Simulation summary

Formula & Symmetry & System & Functional & Remark & Result \\
\hline
dissociative electron capture by gaseous ScCl$_{2}$Br to give ScClBr⁻ and atomic chlorine & - & - & PBE0-D3(BJ)//ωB97X-D3(BJ) & not checked against measurements & thermodynamic threshold energy at 0 K 3.63 eV \\
indium gallium oxide (amorphous, 1 In per 5 Ga) & - & Ga atom (bonded to 4 O; 3.71 Å from the defect) at an O vacancy holding one H (charge +1; as H on metal; the missing O was bonded to 1 In and 2 Ga; nearest metals Ga at 1.8 Å, In at 2.2 Å, Ga at 2.3 Å, Ga at 3.4 Å and Ga at 3.7 Å) & HSE06 on r2SCAN geometries & such values missed their lab check; a learned potential made the glass & ⁷¹Ga quadrupolar coupling constant C_Q 24.0 MHz \\
a-HfO$_{2}$/a-InGa$_{3}$Zn$_{2}$O$_{8}$ interface with a nearby oxygen vacancy & - & at a depth of 5.5 Å in amorphous HfO$_{2}$ from interface 2, 4-fold coordinated by Hf & HISS & one site in one model; a nearby site is lower; a lower state of another sort isn't counted; a lower structure may be missing; the same calculation in HSE06 missed its lab check & Hubbard U of the defect level, U_eff, with q = +1 as the middle charge state 0.79 eV \\
diffusion of the Si vacancy in bulk tetragonal MoSi2 & - & - & DFT (PBEsol) & the same calculation in r2SCAN missed its lab check & migration energy 0.59 eV \\
second activated complex formed when an aqueous OH⁻ ion cleaves the germanium–silicon bond of the SiGe model compound GeH(SiH$_{3}$)$_{2}$-SiH$_{3}$ & - & 3 further explicit waters, etchant at 1 mol/L, direct path with no adduct; at this point: H transfer & ωB97M-V/SMD//B3LYP-D4 & - & q$_{IAO}$(central Ge) 0.46 e; IAO atomic charge on the departing Si atom 0.03 e \\
hexagonal GaN & - & silicon on the gallium site complexed with a vacant nitrogen site, net magnetization 1 μB (q = +1), 0 μB (q = 0) & DD-r2SCAN & the pair isn't bound at some charges; such values missed their lab check & reorganization energy in charge state +1, from the optimized geometry of charge state 0 1.01 eV; S (q = +1, from the q = 0 geometry) 45; effective harmonic phonon energy of the q = +1 potential energy curve in the +1/0 configuration coordinate diagram 20 meV; reorganization energy in charge state 0, from the optimized geometry of charge state +1 0.82 eV; S (q = 0, from the q = +1 geometry) 31; effective harmonic phonon energy of the q = 0 potential energy curve in the +1/0 configuration coordinate diagram 23 meV \\
an O vacancy with added 2 H near the interface of amorphous SiO2 on amorphous InGaZnO4 (model 2) & - & 1.7 Å into the amorphous SiO2 from interface 1 & TASK & one site in one model; a metastable level in HSE06; the passivant doesn't stay bonded at the defect; includes a wider rearrangement of the stack; its depth differs with its charge; the same calculation in HSE06 missed its lab check & thermodynamic transition level ε(+2/0) relative to the valence band maximum of amorphous InGaZnO$_{4}$ 1.11 eV \\
low-density amorphous InGaZnO$_{4}$ (5.53 g/cm³) & - & O atom (neighbours Ga at 1.88 Å (which has 4 O), Zn at 1.96 Å (4 O), In at 2.40 Å (6 O), In at 2.41 Å (6 O)), defect-free quenched configuration #3, spectral broadening 1 eV, measured ZnO peak used as the energy calibration standard & r2SCAN with half a core hole & such values missed their lab check; a learned potential made the glass & O K-edge XANES onset energy at σ = 0.25 Mb 531.88 eV; E$_{centroid}$ (O K-edge XAS, 528–548 eV) 538.61 eV; O K-edge XANES peak energy (peak 1 of 2) 534.4 eV; energy of the 2nd of 2 peaks in the O K-edge XANES 538.9 eV \\
cerium-doped ZrO$_{2}$ in the polar Pca2_1 phase, Ce on 6.25% of cation sites & - & (001) thin film, in-plane biaxial strain -3%, one Zr$_{30}$Ce$_{2}$O$_{64}$ quasirandom supercell, homogeneous ferroelectric switching along the Pbcm path in which O²⁻ penetrates the cation planes & r2SCAN meta-GGA & not checked against measurements & polarisation switching barrier 102.0 meV per formula unit; ΔE(reversed − initial), same dopant site occupancy -0.1 meV per formula unit; spontaneous polarisation along c, taken as half the switched charge 66.7 μC cm⁻² \\
monoclinic HfO$_{2}$($\bar{1}$11) hydroxylated to 2.3 bridged and 2.3 terminal OH groups/nm² & - & surface Hf atom (bonded to 6 O, and to S of the adsorbate; 1.8 Å below the adsorbate-free surface's top heavy atom) beside intact adsorbed PhSH, surface coverage 0.76 nm⁻² & r2SCAN+rVV10 & - & shortest Hf–O bond 2.03 Å; distance from Hf to its farthest bonded O neighbor 2.25 Å; Hf–S bond length to the adsorbate 2.89 Å \\
an extra Mg atom in amorphous Cu50Ta50 & - & relaxed from the largest voids, mean over sites & r2SCAN meta-GGA & a learned potential made the glass & Bader charge of Mg at rest 1.56 e; Bader atomic volume of Mg in the relaxed resting position 5.3 Å^3; magnetic moment of Mg at rest 0.0 μ_B; nearest-neighbor distance of Mg in the relaxed structure 2.48 Å \\
amorphous In-Ga-Zn-O (In:Ga:Zn = 5:1:6) & - & O atom (neighbours Zn at 1.98 Å (which has 5 O), In at 2.08 Å (5 O), In at 2.18 Å (6 O), Zn at 2.38 Å (5 O)), defect-free quenched configuration #1, spectral broadening 1 eV, measured ZnO peak used as the energy calibration standard & r2SCAN with half a core hole & such values missed their lab check; a learned potential made the glass & O K-edge XANES onset energy at σ = 0.25 Mb 531.36 eV; E$_{centroid}$ (O K-edge XAS, 528–548 eV) 538.38 eV; O K-edge XANES peak energy (peak 1 of 3) 533.5 eV; energy of the 2nd of 3 peaks in the O K-edge XANES 535.9 eV; energy of the 3rd of 3 peaks in the O K-edge XAS spectrum 543.2 eV \\
PbTiO$_{3}$ perovskite & - & P4mm film in (001) orientation, strained -2% along both in-plane directions & DFT (PBEsol) & not checked against measurements & ΔE$_{strain}$ relative to the unstrained structure 8.4 meV per formula unit; mean of the two in-plane principal stresses (tension taken as positive) 1.8 GPa \\
LuAgPb & P-62m & r2SCAN structure & LAK & - & ballistic-limit conductance per cross-sectional area, current crossing the (0001) plane 0.111 ×10¹⁵ S/m²; ballistic-limit conductance per cross-sectional area, current crossing the (10$\bar{1}$0) plane 0.0653 ×10¹⁵ S/m²; ballistic-limit conductance per cross-sectional area, current crossing the (11$\bar{2}$0) plane 0.0651 ×10¹⁵ S/m²; ballistic-limit conductance per cross-sectional area, current crossing the (10$\bar{1}$1) plane 0.103 ×10¹⁵ S/m² \\
reaction Rh(chd)* → Rh* + chd* on Rh(111) & - & chd: 1,3-cyclohexadiene & harmonic transition-state theory on rev-vdW-DF2 & this method missed its lab check on barriers; DFT didn't follow the whole path & base-10 logarithm of the forward reaction rate constant in s⁻¹ at 200 °C 5.6; base-10 logarithm of the forward reaction rate constant in s⁻¹ at 300 °C 6.8; base-10 logarithm of the forward reaction rate constant in s⁻¹ at 400 °C 7.6; log10(k$_{rev}$/s⁻¹) at 300 °C, per site at unit coverages 8.6 \\
a free-standing (110) film of 4 cation layers cut from tetragonal (P42/nmc) ZrO2 & - & indexed on a 3.6 × 3.6 × 5.2 Å cell, with 2 H2O taken up on each face per 26 Å² cell & LDA on r2SCAN+rVV10 geometries & not checked against measurements; sensitive to the arrangement of H & size of the vacuum-level shift from one face to the other 0.01 eV \\